Simulation summary

gas-phase reaction MoOF4 + Si(NH2)4 → MoO(NH2)F3 + SiF(NH2)3, second reactant: a molecular model of an amino group; surface modeled: silicon nitride / PW6B95-D3(BJ)//ωB97X-D3(BJ) (remark: not checked against measurements) / enthalpy of activation at 298 K (singlet pathway, from separated reactants): -12.9 kJ mol⁻¹
bare NiAl(110) surface, Si atom (bonded to H and 3 C) of intact adsorbed SiHMe3, adsorbed at an areal density of 1.08/nm² / PBEsol ΔSCF on r2SCAN+rVV10 geometries (remark: its lab check passed, but had no case like this) / binding energy E_b of the silicon 2p3/2 level with respect to the Fermi energy after calibration to one experimental line: 100.17 eV